Relaxed structures from a DFT study of Y on Al's site at the threading screw (c-type) dislocation in AlN (P63mc)

They can include metastable forms and reference structures, such as a clean host or a free molecule. Learned potentials proposed many of the starting structures, and made any amorphous part.

The defect in the dipole's cell (Al335N336Y, charge +1, net moment 1 μB), relaxed in r2SCAN:
672
Lattice="17.0646 -18.8737 2.4891 20.2065 18.8737 -2.4891 0 0 9.9566" pbc="T T T"
N 26.647 11.682 -1.41
N 17.384 11.673 -1.339
N 15.862 14.327 -1.344
N 20.466 11.691 -1.205
N 23.558 11.692 -1.231
N 18.922 14.401 -1.092
Al 14.231 9.89 -1.038
N 22.016 14.401 -1.04
Al 26.672 9.883 -0.866
Al 15.801 7.225 -0.835
Al 17.355 9.881 -0.773
Al 15.804 12.536 -0.836
N 20.465 17.104 -0.776
Al 18.9 7.19 -0.655
Al 25.113 7.193 -0.743
Al 20.457 9.884 -0.656
Al 23.563 9.887 -0.688
Al 25.124 12.578 -0.669
Al 17.344 4.506 -0.566
Al 22.007 7.189 -0.624
Al 18.908 12.575 -0.623
Al 22.015 12.58 -0.569
Al 20.449 4.497 -0.475
Al 23.563 4.493 -0.526
Al 17.353 15.241 -0.498
Al 20.467 15.27 -0.375
Al 22.001 1.807 -0.236
N 34.399 1.802 -0.181
N 4.918 4.507 -0.103
Al 1.82 0.883 0.111
Al 4.91 0.883 0.099
N 7.983 4.617 0.093
Al 14.106 -0.919 0.193
Al 26.506 -0.941 0.234
Al 35.993 0.876 0.183
N 31.283 1.831 0.162
N 9.339 2.079 0.174
Al 7.949 0.928 0.252
Al 32.843 0.858 0.319
N 32.857 4.522 0.269
N 9.598 7.207 0.392
Al 15.76 -3.577 0.49
Al 25.053 -3.607 0.491
Al 6.461 3.597 0.483
N 11.15 9.887 0.526
N 11.065 -4.501 0.604
N 29.771 -4.507 0.632
N 11.161 4.51 0.58
Al 29.592 -1.538 0.704
Al 11.068 1.504 0.671
N 29.733 4.5 0.718
N 12.711 7.21 0.747
Al 12.661 -3.524 0.825
Al 7.98 6.35 0.802
Al 26.583 -6.364 0.865
Al 28.039 -3.809 0.887
Al 9.453 3.777 0.879
N 28.194 7.188 0.896
N 14.261 9.904 0.864
N 12.874 1.968 1.031
Al 31.341 3.551 0.964
N 26.637 9.875 1.034
N 7.982 -4.485 1.062
N 26.62 4.495 1.136
N 14.282 4.559 1.087
N 15.818 7.216 1.066
N 17.366 9.903 1.125
N 15.817 12.602 1.059
Al 11.132 -6.282 1.186
Al 29.729 -6.31 1.242
N 31.426 -1.951 1.193
N 9.567 -1.732 1.228
N 28.174 1.79 1.241
Al 11.12 6.309 1.157
N 18.903 7.185 1.246
N 25.084 7.188 1.155
N 20.454 9.897 1.245
N 23.545 9.895 1.213
N 25.095 12.595 1.234
Al 9.575 -8.986 1.332
N 17.344 4.477 1.334
Al 29.788 6.29 1.306
N 21.996 7.184 1.277
Al 12.673 9.001 1.302
N 18.909 12.613 1.276
N 22.003 12.602 1.331
N 4.908 -4.477 1.354
N 20.44 4.475 1.427
N 23.54 4.476 1.376
N 17.343 15.333 1.396
Al 9.568 -3.614 1.515
N 6.437 -1.775 1.534
Al 28.225 8.983 1.478
Al 14.224 11.691 1.453
N 20.455 15.305 1.522
Al 8.02 -6.298 1.559
Al 31.322 -3.728 1.611
N 15.764 1.752 1.571
N 25.057 1.778 1.556
Al 28.208 3.643 1.587
Al 12.705 3.687 1.551
Al 14.237 6.348 1.564
Al 26.66 6.305 1.649
Al 15.789 9.01 1.61
N 3.361 -1.771 1.681
N 34.426 -1.771 1.665
N 18.872 1.771 1.659
N 21.974 1.773 1.665
Al 25.107 8.984 1.723
Al 17.343 11.689 1.74
Al 26.657 11.651 1.673
Al 15.739 14.394 1.725
Al 17.334 6.299 1.804
Al 18.896 8.989 1.794
Al 22.003 8.988 1.833
Al 23.559 11.682 1.847
Al 6.476 -3.609 1.923
Al 15.77 3.609 1.905
Al 20.444 6.293 1.906
Al 23.552 6.293 1.859
Al 20.451 11.686 1.872
N 17.288 -0.928 1.981
N 20.398 -0.923 1.966
N 23.471 -0.93 1.987
N 1.806 0.923 2.011
N 4.909 0.93 2.005
Al 25.1 3.609 1.957
Al 18.887 14.385 1.984
Al 22.01 14.375 2.037
Al 3.369 -3.603 2.086
N 14.084 -0.975 2.112
N 26.437 -0.934 2.087
Al 29.393 0.84 2.134
N 7.954 0.943 2.117
N 35.961 0.923 2.077
Al 18.879 3.602 2.065
Al 21.989 3.601 2.08
N 18.859 -3.611 2.25
Al 7.89 -0.884 2.227
Al 10.673 -0.707 2.207
Al 14.132 0.949 2.181
Al 26.522 0.887 2.234
N 18.873 -14.376 2.349
N 21.967 -3.616 2.26
Al 32.794 -1.058 2.257
Al 4.906 -0.911 2.346
N 29.318 -0.89 2.328
Al 17.307 0.912 2.326
Al 23.509 0.908 2.337
N 32.77 0.884 2.316
Al 20.469 17.066 2.299
N 20.421 -6.298 2.43
N 15.744 -3.617 2.385
N 25.07 -3.629 2.399
Al 1.818 -0.911 2.395
Al 35.984 -0.917 2.41
Al 20.417 0.91 2.355
N 10.984 1.009 2.438
N 6.477 3.623 2.389
N 15.754 -14.375 2.461
N 17.318 -11.688 2.529
N 20.427 -11.68 2.489
N 18.871 -8.991 2.521
N 21.976 -8.982 2.546
N 17.313 -6.299 2.49
N 23.533 -6.31 2.518
N 23.522 -11.648 2.601
N 15.767 -8.999 2.641
N 14.209 -11.671 2.717
N 25.094 -9 2.721
N 14.205 -6.338 2.694
N 12.633 -3.68 2.73
N 28.142 -3.695 2.744
Al 15.729 -1.766 2.721
Al 18.848 -1.781 2.654
Al 21.935 -1.786 2.664
Al 3.365 1.783 2.689
N 9.556 3.704 2.738
N 8.027 6.332 2.702
N 26.633 -6.335 2.765
Al 24.967 -1.796 2.774
Al 6.444 1.788 2.779
Al 17.332 -15.293 2.904
Al 20.43 -15.294 2.867
N 12.645 -8.991 2.9
Al 20.411 -4.482 2.902
Al 27.897 -1.845 2.929
Al 34.43 1.759 2.863
N 31.304 3.651 2.869
Al 18.881 -12.596 3.045
N 11.086 -11.677 3.023
Al 17.318 -4.478 2.962
Al 23.504 -4.495 2.978
Al 9.497 1.858 3.045
Al 4.914 4.487 2.973
Al 14.23 -15.293 3.096
Al 21.973 -12.587 3.082
Al 20.424 -9.888 3.108
Al 18.874 -7.185 3.068
Al 21.964 -7.182 3.088
N 11.084 -6.303 3.087
N 29.76 -6.302 3.143
N 11.162 6.287 3.058
Al 15.782 -12.591 3.16
Al 17.334 -9.896 3.153
Al 23.509 -9.873 3.216
N 9.537 -8.991 3.23
Al 15.788 -7.201 3.198
Al 14.237 -4.536 3.176
Al 7.981 4.528 3.225
N 29.744 6.29 3.209
N 12.712 8.986 3.202
Al 14.234 -9.883 3.342
Al 25.055 -7.206 3.261
Al 26.574 -4.534 3.251
Al 12.721 -1.957 3.317
Al 32.907 4.533 3.305
Al 12.684 -12.571 3.415
N 9.425 -3.723 3.384
N 12.671 3.531 3.448
N 28.195 8.983 3.379
N 14.264 11.699 3.351
Al 26.629 -9.879 3.462
Al 12.679 -7.198 3.486
N 7.959 -6.33 3.459
N 31.287 -3.621 3.46
Al 31.402 1.942 3.483
N 28.111 3.674 3.472
N 14.251 6.281 3.458
N 26.621 6.312 3.549
Al 9.568 7.2 3.463
N 15.809 8.989 3.507
Al 11.127 -9.89 3.641
Al 28.17 -7.198 3.563
N 25.087 8.988 3.623
Al 11.126 9.9 3.607
N 17.369 11.692 3.636
N 26.639 11.667 3.573
N 15.836 14.415 3.62
Al 11.1 -4.513 3.67
Al 29.693 -4.532 3.718
Al 11.077 4.505 3.678
N 17.349 6.275 3.702
N 18.908 8.981 3.693
N 22.001 8.983 3.734
N 23.554 11.696 3.747
Al 9.569 -7.207 3.846
N 6.432 -3.576 3.833
N 10.962 -1.365 3.802
N 15.786 3.567 3.796
Al 29.762 4.508 3.786
N 20.447 6.274 3.806
N 23.54 6.274 3.761
Al 12.665 7.2 3.837
N 20.461 11.693 3.773
N 29.676 1.229 3.885
N 25.081 3.568 3.866
Al 14.226 9.899 3.941
N 18.92 14.403 3.884
N 22.018 14.403 3.938
N 3.344 -3.573 3.985
N 18.885 3.575 3.963
N 21.985 3.572 3.98
Al 28.22 7.2 3.966
N 7.907 -0.865 4.074
N 26.561 0.847 4.094
N 14.123 0.868 4.094
Al 14.198 4.493 4.14
Al 15.777 7.198 4.142
Al 26.665 9.874 4.117
Al 15.792 12.588 4.115
Al 7.971 -4.594 4.179
Al 9.289 -2.054 4.207
Y 30.512 -1.521 4.222
N 4.888 -0.876 4.245
N 32.847 -0.72 4.225
N 17.305 0.879 4.219
N 23.517 0.872 4.238
Al 12.453 1.767 4.247
Al 26.625 4.566 4.238
Al 25.096 7.209 4.237
Al 17.341 9.888 4.199
N 20.488 17.106 4.199
N 1.807 -0.878 4.293
N 35.983 -0.865 4.301
N 20.422 0.88 4.254
Al 27.972 1.986 4.263
Al 18.886 7.189 4.321
Al 20.45 9.885 4.321
Al 23.556 9.892 4.291
Al 25.123 12.58 4.31
Al 4.908 -4.504 4.433
Al 17.313 4.497 4.409
Al 21.997 7.191 4.355
Al 18.903 12.579 4.353
Al 22.013 12.582 4.409
Al 20.432 4.497 4.503
Al 23.542 4.497 4.455
Al 17.365 15.268 4.465
N 15.798 -1.823 4.617
N 18.883 -1.811 4.553
N 21.992 -1.813 4.565
N 3.387 1.81 4.589
Al 15.704 1.806 4.59
Al 20.473 15.271 4.599
Al 6.441 -1.808 4.673
N 25.12 -1.817 4.677
Al 34.41 -1.78 4.697
N 6.523 1.81 4.68
Al 18.857 1.809 4.729
Al 21.973 1.806 4.746
Al 25.069 1.799 4.676
N 17.318 -15.265 4.803
N 20.43 -15.263 4.768
N 20.432 -4.501 4.802
N 28.27 -1.863 4.825
Al 3.361 -1.81 4.766
N 34.461 1.843 4.757
N 18.878 -12.58 4.945
N 17.324 -4.507 4.861
N 23.552 -4.507 4.88
N 9.703 1.86 4.901
N 4.943 4.499 4.875
N 14.199 -15.276 4.99
N 21.987 -12.57 4.983
N 20.433 -9.885 5.008
N 18.878 -7.196 4.968
N 21.988 -7.189 4.988
Al 20.431 -0.883 5.046
N 15.763 -12.58 5.059
N 17.327 -9.898 5.053
N 23.541 -9.874 5.115
N 15.785 -7.228 5.096
N 14.262 -4.616 5.072
N 26.676 -4.517 5.143
N 12.91 -2.075 5.149
Al 17.34 -0.88 5.054
Al 23.537 -0.882 5.082
Al 1.837 0.885 5.089
Al 4.946 0.881 5.088
N 8.06 4.518 5.115
Al 17.331 -17.092 5.212
N 14.211 -9.88 5.24
N 25.105 -7.201 5.158
Al 14.301 -0.923 5.22
Al 26.715 -0.922 5.178
Al 8.136 0.923 5.181
Al 36.019 0.892 5.153
N 32.918 4.613 5.202
N 12.657 -12.547 5.307
Al 18.881 -3.578 5.329
Al 21.98 -3.583 5.338
N 31.55 2.077 5.319
Al 18.884 -14.394 5.426
N 26.671 -9.879 5.361
N 12.648 -7.208 5.388
Al 32.979 0.97 5.417
N 9.612 7.198 5.36
Al 15.784 -14.395 5.536
N 11.093 -9.892 5.541
N 28.241 -7.181 5.463
Al 20.428 -6.278 5.51
Al 15.786 -3.593 5.451
Al 25.082 -3.59 5.487
Al 6.485 3.581 5.477
N 11.158 9.887 5.505
Al 17.337 -11.695 5.607
Al 20.429 -11.687 5.567
Al 18.883 -8.985 5.599
Al 21.974 -8.977 5.628
Al 17.337 -6.285 5.565
Al 23.529 -6.284 5.602
N 11.087 -4.505 5.569
N 29.822 -4.434 5.63
N 11.181 4.506 5.571
Al 23.515 -11.669 5.689
Al 15.798 -9 5.722
N 9.539 -7.204 5.747
Al 11.183 -1.495 5.651
N 29.743 4.494 5.692
N 12.707 7.197 5.733
Al 14.243 -11.672 5.791
Al 25.079 -8.987 5.801
Al 14.267 -6.346 5.788
Al 26.632 -6.296 5.839
Al 28.176 -3.532 5.825
Al 29.831 1.537 5.819
Al 9.585 3.532 5.8
Al 8.021 6.296 5.772
N 14.262 9.89 5.84
Al 12.797 -3.77 5.859
N 28.19 7.202 5.866
Al 12.681 -8.993 5.978
N 9.376 -1.961 6.018
Al 31.456 3.789 6.013
N 14.269 4.49 6.023
N 15.812 7.193 6.038
N 26.647 9.897 6.016
N 15.851 12.546 6.015
Al 11.13 -11.679 6.107
N 7.969 -4.553 6.082
N 28.026 1.942 6.086
N 26.61 4.544 6.143
Al 11.117 6.289 6.147
N 25.082 7.206 6.137
N 17.372 9.878 6.097
Al 11.13 -6.302 6.151
Al 29.744 -6.25 6.233
N 12.682 1.74 6.19
N 18.906 7.178 6.222
N 20.459 9.891 6.223
N 23.548 9.902 6.191
N 25.109 12.606 6.209
Al 9.576 -8.992 6.308
N 4.907 -4.472 6.332
N 17.345 4.479 6.312
Al 29.78 6.309 6.277
N 21.999 7.182 6.256
Al 12.676 8.991 6.28
N 18.924 12.596 6.255
N 22.013 12.602 6.309
N 31.452 -1.602 6.435
N 20.446 4.472 6.404
N 23.545 4.469 6.355
Al 14.241 11.674 6.421
N 17.399 15.299 6.372
Al 9.547 -3.679 6.541
N 15.813 1.779 6.494
Al 12.682 3.621 6.478
Al 14.231 6.303 6.517
Al 28.23 8.997 6.457
N 20.481 15.301 6.498
Al 8.014 -6.341 6.561
Al 31.354 -3.544 6.579
N 34.483 -1.755 6.596
N 6.487 -1.746 6.568
N 25.11 1.74 6.577
N 18.892 1.772 6.63
N 21.998 1.766 6.648
Al 28.178 3.681 6.618
Al 26.657 6.337 6.644
Al 15.789 8.991 6.581
N 3.38 -1.768 6.666
Al 25.112 9.001 6.704
Al 17.367 11.652 6.717
Al 26.681 11.686 6.651
Al 15.862 14.275 6.719
Al 17.336 6.297 6.781
Al 23.557 6.292 6.837
Al 18.903 8.978 6.771
Al 22.009 8.987 6.811
Al 23.572 11.688 6.825
Al 6.482 -3.604 6.902
N 20.44 -0.924 6.945
Al 15.776 3.613 6.882
Al 25.11 3.599 6.935
Al 20.448 6.289 6.884
Al 20.465 11.678 6.85
N 17.338 -0.927 6.959
N 23.56 -0.934 6.973
N 1.832 0.925 6.989
N 4.952 0.931 6.983
Al 18.886 3.603 7.039
Al 18.929 14.364 6.962
Al 22.032 14.374 7.015
N 17.341 -17.058 7.11
Al 3.374 -3.6 7.067
N 26.779 -0.994 7.097
N 14.296 -0.936 7.085
N 36 0.935 7.057
N 8.159 0.979 7.102
Al 21.997 3.597 7.06
N 18.879 -3.611 7.229
N 21.991 -3.617 7.236
Al 8.122 -0.944 7.174
Al 11.572 0.724 7.174
Al 14.359 0.891 7.191
Al 26.713 0.919 7.193
N 18.889 -14.374 7.327
Al 4.945 -0.908 7.328
Al 17.347 0.914 7.3
Al 20.439 0.91 7.333
Al 23.55 0.905 7.325
N 32.946 0.957 7.279
Al 20.501 17.059 7.281
N 15.78 -14.359 7.435
N 20.432 -6.299 7.409
N 15.77 -3.619 7.357
N 25.109 -3.631 7.38
N 11.27 -0.992 7.411
Al 1.84 -0.909 7.374
Al 33.053 -0.881 7.354
Al 36.031 -0.907 7.386
Al 30.381 -0.561 7.447
N 6.498 3.618 7.372
N 17.33 -11.681 7.506
N 20.439 -11.684 7.468
N 18.88 -8.99 7.499
N 21.988 -8.989 7.526
N 17.325 -6.3 7.465
N 23.545 -6.306 7.5
N 23.548 -11.678 7.584
N 15.777 -8.989 7.621
Al 18.884 -1.781 7.635
Al 21.984 -1.787 7.639
N 29.89 1.118 7.645
N 14.23 -11.641 7.689
N 25.102 -9.004 7.697
N 14.222 -6.324 7.688
N 26.656 -6.341 7.726
N 12.692 -3.694 7.718
N 28.229 -3.68 7.729
Al 15.805 -1.782 7.743
Al 25.107 -1.785 7.711
Al 3.392 1.783 7.663
Al 6.515 1.769 7.714
N 9.612 3.684 7.705
N 8.038 6.338 7.664
Al 20.446 -15.295 7.845
Al 17.347 -15.288 7.882
N 12.648 -8.982 7.878
Al 17.334 -4.482 7.936
Al 20.428 -4.481 7.88
Al 34.489 1.804 7.874
N 31.355 3.722 7.881
Al 18.89 -12.594 8.024
N 11.093 -11.666 8.009
Al 18.882 -7.185 8.046
Al 23.527 -4.487 7.961
Al 12.752 -1.848 8.016
Al 4.925 4.479 7.954
N 11.165 6.306 8.048
Al 14.257 -15.256 8.062
Al 15.795 -12.577 8.135
Al 21.985 -12.595 8.063
Al 17.341 -9.891 8.133
Al 20.432 -9.89 8.087
Al 21.975 -7.185 8.066
N 11.089 -6.277 8.052
N 29.784 -6.293 8.131
Al 23.524 -9.89 8.191
N 9.541 -8.972 8.209
Al 15.8 -7.195 8.184
Al 25.07 -7.207 8.23
Al 14.268 -4.519 8.203
Al 26.616 -4.54 8.187
Al 31.429 1.913 8.238
Al 8.008 4.539 8.154
N 29.743 6.291 8.175
N 12.714 8.991 8.18
Al 14.245 -9.864 8.321
Al 28.146 -1.955 8.298
Al 9.524 1.963 8.296
N 12.824 3.729 8.348
Al 32.943 4.55 8.339
N 14.27 11.682 8.324
Al 12.719 -12.516 8.398
Al 26.635 -9.888 8.436
N 9.58 -3.52 8.438
N 14.292 6.334 8.418
Al 9.567 7.198 8.446
N 28.197 8.981 8.357
Al 12.683 -7.187 8.459
Al 28.186 -7.194 8.539
N 8 -6.272 8.456
N 31.459 -3.71 8.451
N 28.212 3.553 8.513
N 26.648 6.279 8.54
N 15.823 9 8.483
Al 11.128 -9.875 8.622
Al 11.148 4.517 8.637
N 25.098 8.981 8.602
Al 11.119 9.881 8.583
Al 11.174 -4.495 8.667
Al 29.774 -4.511 8.692
N 17.363 6.282 8.684
N 23.551 6.269 8.737
N 18.918 8.976 8.672
N 22.007 8.98 8.712
Al 9.586 -7.186 8.837
N 6.465 -3.561 8.793
N 11.284 1.377 8.774
N 15.818 3.58 8.792
N 25.102 3.561 8.829
Al 29.808 4.52 8.783
N 20.457 6.273 8.784
Al 12.681 7.21 8.803
N 29.904 -1.392 8.878
N 18.906 3.575 8.939
N 3.368 -3.572 8.966
N 14.339 0.871 9.039
N 22.001 3.572 8.959
Al 28.229 7.197 8.954
Al 8.055 -4.484 9.136
N 8.131 -0.862 9.088
N 26.722 0.849 9.104
Al 14.28 4.599 9.139
Al 9.805 -1.759 9.243
N 4.947 -0.875 9.221
N 32.99 -0.887 9.213
N 17.361 0.879 9.199
N 20.446 0.88 9.232
N 23.557 0.874 9.218
Al 12.959 2.061 9.175
Al 26.674 4.5 9.206
Al 31.591 -2.066 9.318
N 1.834 -0.879 9.272
N 36.018 -0.879 9.285
Al 28.35 1.789 9.253
Al 4.941 -4.493 9.408
N 18.85 -1.809 9.535
N 21.952 -1.817 9.534
Al 6.551 -1.801 9.587
N 15.716 -1.807 9.644
N 25.02 -1.84 9.595
N 3.361 1.811 9.562
N 6.447 1.826 9.61
Al 15.81 1.812 9.631
Al 25.144 1.802 9.611
N 20.443 -15.262 9.744
Al 3.401 -1.808 9.736
Al 34.493 -1.836 9.724
Al 18.893 1.811 9.715
N 17.332 -15.259 9.783
N 17.297 -4.498 9.839
N 20.413 -4.501 9.78
N 18.88 -12.576 9.923
N 18.866 -7.192 9.947
N 23.52 -4.517 9.859
N 12.532 -1.853 9.875
N 14.225 -15.245 9.967
N 15.77 -12.566 10.036
N 21.99 -12.578 9.962
N 17.321 -9.886 10.032
N 20.428 -9.886 9.987
N 21.974 -7.195 9.965
Al 17.298 -0.878 10.043
Al 20.405 -0.884 10.022
Al 23.487 -0.889 10.041
N 23.531 -9.886 10.088
N 15.76 -7.195 10.081
N 25.072 -7.24 10.129
N 26.575 -4.641 10.078
N 14.181 -4.513 10.094
N 27.885 -2.114 10.122
Al 17.356 -17.086 10.192
N 14.209 -9.869 10.22
N 12.672 -12.538 10.297
N 26.663 -9.888 10.338
Al 18.862 -3.577 10.307
Al 21.96 -3.583 10.315
Al 18.894 -14.391 10.405
N 12.634 -7.195 10.356
N 28.216 -7.208 10.443
Al 15.801 -14.377 10.516
Al 20.432 -11.688 10.545
N 11.092 -9.884 10.519
Al 17.324 -6.275 10.547
Al 20.418 -6.278 10.487
Al 17.34 -11.685 10.586
Al 18.879 -8.981 10.578
Al 21.969 -8.981 10.603
Al 23.514 -6.294 10.573
Al 23.518 -11.676 10.658
Al 15.789 -8.979 10.701
N 9.542 -7.193 10.734
Al 14.252 -11.659 10.778
Al 25.064 -9.009 10.777
Al 14.225 -6.29 10.76
Al 12.679 -8.979 10.956
Al 11.132 -11.672 11.081
N 17.317 -17.064 12.092
